Crystal  Symmetry  System  Functional  Change in the relaxation volume on pairing [Å³]  Largest displacement of a host atom [Å]  Bader charge of O [e]  Shortest O-Ir distance [Å]  Displacement of O off the lattice site [Å]
cubic Ir  Fm$\bar{3}$m  pair of oxygen atoms substituting for iridium in off-center positions, 108-site supercell, 3.05 Å apart, on lattice sites 3.85 Å apart, sharing no host neighbours, each O beside 3 Ir  r²SCAN  0.8  0.13  -0.80  1.99  1.17